Crystal & Space group & System & Functional & Density of states within about 0.4 eV of the Fermi level [states/eV per atom] \\
\hline
TaNbW6 & P4/mmm & neutral Nb-on-Ta antisite, 32-atom cell & GGA-PBEsol & 0.410 \\